Computed values

Zn at the Σ5 (310)[001] symmetric tilt grain boundary of Ir (fcc), replacing Ir, 4.28 solute atoms per nm² by LAK + Landauer transport (remark: the same calculation in r2SCAN missed its lab check on pure metals' clean boundaries; the solute changed the boundary's structure; may not be converged) -> change in specific resistance relative to the clean grain boundary -0.057 fΩ m², resistance–area product (RA) 0.763 fΩ m², average electron reflection coefficient 60.6 %, area-normalised Landauer conductance, G/A 0.7945 ×10¹⁵ S/m²
Ni at the Σ3 (111)[1-10] symmetric tilt grain boundary (coherent twin) in fcc Rh, substituting for Rh, 1.33 solute atoms per nm² by LDA + Landauer transport (remark: the same calculation in r2SCAN missed its lab check on pure metals' clean boundaries; what a magnetic solute adds depends strongly on the functional; the functionals differ on the solute's moment; may not be converged; its magnetic state is unsure) -> change in specific resistance relative to the clean grain boundary 0.031 fΩ m², resistance–area product (RA) 0.108 fΩ m², average electron reflection coefficient 19.3 %, area-normalised Landauer conductance, G/A 1.779 ×10¹⁵ S/m²